Calculated properties

formula	symmetry	method	calculated E_g [eV]
Co3PtCu3	R3m, rhombohedral	MS1	0.00